DFT results

Crystal; Symmetry; System; Functional; Remark; Electron affinity [eV]
ordered In0.5Al0.5P0.5As0.5; Cm, No. 8; (010) surface plane, 6.1 Å thick film; WC; -; 4.72
magnesium cyanamide (MgCN2); Pnma, No. 62; (010) surface plane, 4.9 Å thick film; PBEsol; -; 1.89
SrMgSe2; R-3m; (11-20) surface, 10.3 Å film; PBEsol; -; 2.80
Cs2PtF6; P-3m1; (11-20) surface, 6.2 Å film; TM; -; 2.73
In3Ga2Sb5; I-4m2; (100) surface, 6.7 Å film; HSE06; -; 4.33
SnGaBaSb3; P2_1/m, No. 11; (010) surface plane, 4.5 Å thick film; r²SCAN; -; 3.27
CsY2TlSe4; P-6m2; (11-20) surface, 4.1 Å film; HSEsol; -; 2.51
Ga3B2NP4; R3m, No. 160; (11-20) surface plane, 3.4 Å thick film; optPBE-vdW; -; 3.97
ordered In0.2Al0.8As0.6Sb0.4; Imm2, No. 44; (010) surface plane, 6.3 Å thick film; HSE06; -; 4.75
nickel dioxide (NiO2); -; N dopant on an O site in a sheet, 1-in-24 replacement; PBEsol; doubtful; 7.41
ThCaI6; C2/m, No. 12; two-dimensional crystal, 1 ML; HISS+SOC; -; 3.39
CaLa2ZrO6; R-3; (10-10) surface, 3.4 Å film; HSE06; -; 1.41